[DFT-r2SCAN] AlMgSiAs₃ (C222₁, orthorhombic): density = 3.63 g/cc, decomposition energy (negative if stable) = 18 meV per atom, atomisation energy per atom = 3.57 eV per atom
[r2SCAN+D4] lithium silver sulfide (LiAgS) (R3̄m, rhombohedral): formation enthalpy = -0.79 eV per atom
[Boltzmann equation in PET-MAD, on a structure that the potential relaxed and DFT didn't] Bi₆TeO₁₂ (R3̄, rhombohedral), temperature: 300: wave-like tunneling fraction of κL at room temperature from the Boltzmann transport equation with a machine learning potential = 16.34 %, four-phonon scattering fraction for heat-carrying phonons at room temperature (BTE, MLIP) = 9.6 %, phonon mean free path at 50% cumulative lattice thermal conductivity at room temperature (BTE, machine-learning potential) = 21.5 nm, κL along a at room temperature (MLIP, BTE) = 1.72 W/(m K), BTE-calculated LTC along the b axis at room temperature using a machine-learning force field (MLFF) = 1.72 W/(m K), c-axis phonon thermal conductivity κph at room temperature (Boltzmann transport equation, MLFF) = 3.37 W/(m K)
[DFT-r2SCAN] K2NaTlZn6O8 (P21), temperature: 400: c-axis lattice thermal conductivity at 400 K from the Boltzmann transport equation with r2SCAN = 1.20 W/(m K)
[DFT-HSE06] ZnGaSnAs3 (P2221): theoretical bandgap energy = 0.90 eV
[DFT-r2SCAN] (010) PtGeS surface (Pca2₁, orthorhombic): ionization energy = 5.85 eV
[DFT-r2SCAN] vanadium molybdenum germanide (V₅MoGe₂) (C2, monoclinic): net magnetization = 0.00 μB per atom
[DFT-HSE06] potassium magnesium aluminum arsenide (KMgAlAs₂) (P2/m, monoclinic): average volume per atom = 25.4 Å^3/atom
[DFT-HSE06] platinum rhodium oxide (PtRh₂O₅) (C2/c, monoclinic): net magnetization = 0.00 μB per atom
[DFT-HSE06] In₁₀Tl₂Ge₃Te₁₉ (C2, monoclinic): theoretical bandgap energy = 1.54 eV
[DFT-r2SCAN] ZrCuAl4 (I4/mmm): electrical resistivity at 300 K = 14.1 μΩ-cm
[DFT-r2SCAN] tantalum cobalt aluminum germanide (Ta₄Co₄AlGe₃) (P4̄3m, cubic): density = 10.91 g/cc, decomposition energy (negative if stable) = 99 meV per atom, atomisation energy per atom = 5.87 eV per atom, DOS at the Fermi level = 0.84 per eV per atom
[rev-vdW-DF2] Sb2Te3 (C2/m): net magnetization = 0.00 μB per atom
[r2SCAN+rVV10] (0001) Cu₄Se₃S surface (P6₃/mmc, hexagonal): surface energy γ = 0.59 J m⁻²
[rev-vdW-DF2] scandium osmium carbide (ScOs₂C) (Immm, orthorhombic): formation enthalpy = 0.14 eV per atom
[r2SCAN+rVV10] Bi₄Sr₈OF₂ (I4/mmm, tetragonal): net magnetization = 0.00 μB per atom
[DFT-r2SCAN] Au₃Li₁₀Ge₃Te₂ (R3m, rhombohedral), wavelength: 633, thickness: 10: a* minus b* in the CIE L*a*b* colour space = 0.0
[r2SCAN+rVV10] KAu₁₁Ga₂₀ intermetallic (P4/mmm, tetragonal): B0 = 88 GPa
[r2SCAN+rVV10] Bi₂Mg₄K₂TeSe (P2₁, monoclinic): formation enthalpy = -0.87 eV per atom
[r2SCAN, for the best-conducting or the mean polarisation] scandium telluride (Sc₂Te) (Pnma, orthorhombic) (remark: above a zero of ε1 at 0.64 eV that is too damped to count): lowest plasmon energy ħω_p (highest-conductivity or averaged polarization) = 15.89 eV
[r2SCAN+rVV10] (001) Bi₂TlSbTe₂I₆ surface (C2, monoclinic): surface energy γ = 0.17 J m⁻²
[DFT-r2SCAN] cesium magnesium aluminum telluride (CsMg₆Al₅Te₁₄) (P1, triclinic): B0 = 25 GPa
[HSEsol] barium aluminum selenide (BaAl₄Se₇) (Pc, monoclinic): formation enthalpy = -1.27 eV per atom
[G0W0 with spin-orbit coupling] SrGe(BO3)2 (R-3): theoretical bandgap energy = 7.70 eV